Computed values

formula	space group	system	method	remark	surface energy [J m⁻²]
(001) Cr4SnS8 surface	No. 216	film 5.0 angstroms in thickness	LDA	doubtful: it includes the strain energy of another functional's geometry	0.58
(100) Zr2ZnIn surface	No. 139	film 6.5 angstroms in thickness	r2SCAN	-	1.51
(100) VRuNiGa surface	No. 119	film 5.7 angstroms in thickness	r2SCAN	-	2.56
(100) Ti2Ni2CuAl5 surface	No. 127	film 4.3 angstroms in thickness	HSE12	doubtful: it includes the strain energy of another functional's geometry	2.08
(10-10) Ca2MgS3 surface	No. 164	film 10.1 angstroms in thickness	r2SCAN	-	1.18
(100) H2V2O5 surface	No. 12	film 6.0 angstroms in thickness	r2SCAN	-	0.46
(100) BaZn2AsSb surface	No. 129	film 7.3 angstroms in thickness	HSE06	doubtful: it includes the strain energy of another functional's geometry	0.44
(11-20) SnSi3C surface	No. 160	film 7.4 angstroms in thickness	PBEsol	doubtful: the cell isn't fully relaxed	0.85
(11-20) MgSn2As2 surface	No. 166	film 6.1 angstroms in thickness	SG4	doubtful: it includes the strain energy of another functional's geometry	0.64
(11-20) ordered ScP0.5As0.5 surface	No. 194	film 7.5 angstroms in thickness	MACE-MPA-0 (machine-learned potential)	-	1.24
(001) NbPt2Pd6 surface	No. 12	film 11.8 angstroms in thickness	r2SCAN+SOC	-	1.64
(101) HfV2Ga4 surface	No. 139	film 4.0 angstroms in thickness	PBEsol	-	1.63
(101) AuAl surface	No. 140	film 10.5 angstroms in thickness	r2SCAN+SOC	doubtful: it includes the strain energy of another functional's geometry	1.16
(001) Ca2RhF8 surface	No. 12	film 8.5 angstroms in thickness	r2SCAN+D3(BJ)	-	0.62
(10-10) PdAuIn2 surface	No. 164	film 3.6 angstroms in thickness	MACE-MPA-0 (machine-learned potential)	-	0.60
Nb4Au	C2/m	(001) surface, 10.8 Å film	r2SCAN+rVV10	-	2.54